According to PBE+D3(BJ), an ultrathin sheet of monoclinic Bi3SbTe6 in No. 8 (2 layers thick) has a cleavage energy of 0.46 J/m².
At the PBE level, the orthorhombic AlNi2Sb (110) surface in No. 25 (4.8 Å thick) shows a N(E) within ~0.2 eV of EF of 0.694 states/eV per atom.
At the PBE level, the rhombohedral NiCoSi4 (11-20) surface in No. 166 (3.8 Å thick) shows a work function of 4.75 eV.
According to PBE, an ultrathin sheet of orthorhombic ordered W0.5Mo0.5O3 in No. 26 (2 layers thick) has a hole eff. mass (directional harmonic avg.) of 1.198 mₑ.